Computed values

| compound | space group | method | result |
|---|---|---|---|
| tetragonal Cu2InGaSe4 | I-42m, no. 121 | DFT (r2SCAN) | effective hole mass parallel to the ab plane 0.62 mₑ; c-axis hole mass mh,c 0.71 mₑ |
| orthorhombic Cu2CoSe4 | Imma, no. 74 | DFT (r2SCAN) | V/N 18.4 Å³/atom |
| tetragonal FeNiIr6 | P4/mmm, no. 123 | DFT (r2SCAN) | elastic stiffness constant C11 467 GPa; elastic stiffness constant C12 231 GPa; elastic stiffness constant C13 232 GPa; elastic stiffness constant C33 464 GPa; elastic stiffness constant C44 201 GPa; elastic stiffness constant C66 203 GPa |
| tetragonal Ag15Nb2V3S20 | P-42m, no. 111 | r2SCAN+rVV10 | V/N 26.3 Å³/atom |
| tetragonal HfRhPtIn | I-4m2, no. 119 | DFT (r2SCAN) | Hf 5d electron count per atom (filled states) 2.9; EF-referenced center of mass of the occupied Hf 5d partial DOS -3.41 eV; Rh 4d electron count per atom (filled states) 8.4; EF-referenced center of mass of the occupied Rh 4d partial DOS -2.91 eV; Pt 5d electron count per atom (filled states) 8.9; EF-referenced center of mass of the occupied Pt 5d partial DOS -4.26 eV |
| monoclinic InRuI6 | C2, no. 5 | r2SCAN+rVV10 | intralayer hole effective mass 2.2 mₑ; hole DOS effective mass 2.9 mₑ; 300 K effective density of valence-band states NV 1.2e+20 cm⁻³; energy separation to the next valence band of the same spin 0.09 eV; splitting between the highest spin-up and highest spin-down valence states 0.22 eV |
| Rb2Pd3S4 | Fddd | DFT (r2SCAN) | heat of formation -0.86 eV atom⁻¹ |
| rhombohedral Nb4MoS10 | R3m, no. 160 | r2SCAN+rVV10 | average Bader volume per Nb atom 12.5 Å3; average Bader volume per Mo atom 13.1 Å3; average Bader volume per S atom 22.7 Å3 |
| Sr3Au4Al4 | I-43m | DFT (r2SCAN) | g(EF) 0.76 per eV per atom |
| NaMo2O2(PO4)(P2O7) | P21/c | hybrid DFT (HSE06) | size of the largest magnetic moment inside any molybdenum atomic sphere 0.42 Bohr magnetons |
| rhombohedral LiBiSeS | R3m, no. 160 | hybrid DFT (HSE06) | computed energy gap 1.81 eV |
| tetragonal Sr2Cu3AgGe4 | P-4m2, no. 115 | DFT (r2SCAN) | average Bader volume per Sr atom 18.1 Å3; average Bader volume per Cu atom 16.3 Å3; average Bader volume per Ag atom 20.4 Å3; average Bader volume per Ge atom 21.6 Å3 |